When the (010) monoclinic Tl₂Li₃Br₅ surface [C2/m] (8.3 Å thin film) is calculated with DFT-HSE06, the specific surface energy is 0.14 J m-2.

When the (010) facet of orthorhombic ZnSnO₃ (zinc metastannate) [Pnc2] (11.7 Å thin film) is calculated with DFT-PBEsol, the specific surface energy is 1.20 J m-2.

We ran DFT-PBEsol on the (100) surface of RbCaCl3 [P4/mbm] (7.4 Å film) and found that its specific surface energy is 0.24 J m-2.

When the (001) surface of HfPtPd2 [Cmcm] (9.2 Å film) is calculated with HSE12s (remark: doubtful: it includes the strain energy of another functional's geometry), the specific surface energy is 1.63 J m-2.

We ran DFT-HSE06 on the (100) orthorhombic PdK₂Te₂ surface [Immm] (10.0 Å thin film) (remark: doubtful: it includes the strain energy of another functional's geometry) and found that its specific surface energy is 0.59 J m-2.

When the (100) surface of Ag3Zn4Al4 [P-1] (14.1 Å film) is calculated with DFT-PBEsol, the specific surface energy is 1.13 J m-2.

We ran r2SCAN+SOC on the (101) tetragonal Mo₄BSi surface [P4/mcc] (9.2 Å thin film) and found that its specific surface energy is 2.67 J m-2.

We ran DFT-HSE06 on the (100) facet of orthorhombic LiO₃ (lithium ozonide) [Imm2] (8.2 Å thin film) (remark: doubtful: it includes the strain energy of another functional's geometry) and found that its specific surface energy is 0.28 J m-2.

We ran DFT-HSE06 on the (110) surface of Ge2C [I41/amd] (14.7 Å film) (remark: doubtful: it includes the strain energy of another functional's geometry) and found that its specific surface energy is 1.34 J m-2.

We ran SevenNet-0 (machine-learned potential) on the (100) tetragonal RhZnYGe₂ surface [I4̄m2] (4.0 Å thin film) and found that its specific surface energy is 0.90 J m-2.

When the (001) tetragonal SnNa₄Se₄ surface [P4̄2₁c] (10.9 Å thin film) is calculated with WC (remark: doubtful: it includes the strain energy of another functional's geometry), the specific surface energy is 0.36 J m-2.

When the (001) monoclinic Mo₃Ta₄ surface [C2/m] (14.1 Å thin film) is calculated with DFT-PBEsol, the specific surface energy is 3.43 J m-2.

When the (001) facet of orthorhombic FeSb₂ (iron diantimonide) [Pnnm] (4.7 Å thin film) is calculated with DFT-r2SCAN (remark: doubtful: it includes the strain energy of another functional's geometry), the specific surface energy is 0.73 J m-2.

We ran DFT-HSE06 on the (110) half-Heusler NiZrGe surface (10.3 Å thin film) (remark: doubtful: it includes the strain energy of another functional's geometry) and found that its specific surface energy is 2.32 J m-2.

When the (101̄1) rhombohedral Ga₂InAu₄ surface [R3̄m] (3.6 Å thin film) is calculated with r2SCAN+SOC (remark: doubtful: it includes the strain energy of another functional's geometry), the specific surface energy is 0.60 J m-2.

We ran DFT-r2SCAN on the (010) monoclinic In₃Se₂S₂ surface [C2/m] (3.9 Å thin film) and found that its specific surface energy is 0.34 J m-2.

When the (110) tetragonal PdTa surface [P4/nmm] (7.0 Å thin film) is calculated with DFT-r2SCAN, the specific surface energy is 2.27 J m-2.

We ran r2SCAN+SOC on the (112̄0) rhombohedral GaCu₄Te₅ surface [R3m] (8.3 Å thin film) (remark: doubtful: it includes the strain energy of another functional's geometry) and found that its specific surface energy is 0.38 J m-2.

When the (112̄0) rhombohedral ScYO₂ surface [R3̄m] (10.6 Å thin film) is calculated with DFT-HSE06 (remark: doubtful: it includes the strain energy of another functional's geometry), the specific surface energy is 1.10 J m-2.

When the (100) tetragonal Cu₄Ti surface [I4/m] (5.8 Å thin film) is calculated with EAM (force field), the specific surface energy is 1.77 J m-2.

We ran DFT-HSE06 on the (100) surface of In5PAs4 [I4/mmm] (7.9 Å film) (remark: doubtful: it includes the strain energy of another functional's geometry) and found that its specific surface energy is 0.50 J m-2.

When the (010) orthorhombic ordered Zr₀.₅Ti₁.₅N surface [Amm2] (13.9 Å thin film) is calculated with r2SCAN+SOC, the specific surface energy is 2.25 J m-2.

When the (010) facet of orthorhombic Cs₂Se (cesium selenide) [Fdd2] (14.4 Å thin film) is calculated with PBEsol+D3(BJ) (remark: doubtful: it includes the strain energy of another functional's geometry), the specific surface energy is 0.24 J m-2.

We ran PET-OMat-S (machine-learned potential) on the (001) facet of orthorhombic Co₂C (dicobalt carbide) [Pnnm] (5.7 Å thin film) and found that its specific surface energy is 2.50 J m-2.

When the (100) surface of La6ZnGa5 [Immm] (7.9 Å film) is calculated with DFT-PBEsol, the specific surface energy is 0.99 J m-2.

We ran HISS on the (010) surface of Ca2Cu2Sn [C2/c] (11.2 Å film) (remark: doubtful: it includes the strain energy of another functional's geometry) and found that its specific surface energy is 0.81 J m-2.

We ran MACE-MPA-0 (machine-learned potential) on the (001) surface of NiCu3 [Pmmn] (12.9 Å film) and found that its specific surface energy is 1.41 J m-2.

We ran MACE-MPA-0 (machine-learned potential) on the (010) monoclinic Ga₂ZnSr₂ surface [C2/m] (4.7 Å thin film) and found that its specific surface energy is 0.55 J m-2.

When the (111) cubic Al₂Ir₆B surface [Fm3̄m] (18.1 Å thin film) is calculated with r2SCAN+rVV10, the specific surface energy is 2.74 J m-2.

We ran DFT-r2SCAN on the (010) orthorhombic Mo₂BaF₈ surface [Immm] (8.3 Å thin film) (remark: not the ground state) and found that its specific surface energy is 0.13 J m-2.

We ran DFT (LDA) on the (11-20) surface of HgZn3S3Te [P3m1] (8.0 Å film) (remark: doubtful: it includes the strain energy of another functional's geometry) and found that its specific surface energy is 0.32 J m-2.

We ran HISS on the (110) tetragonal Sc₄Y surface [I4/mmm] (7.0 Å thin film) (remark: doubtful: it includes the strain energy of another functional's geometry) and found that its specific surface energy is 1.10 J m-2.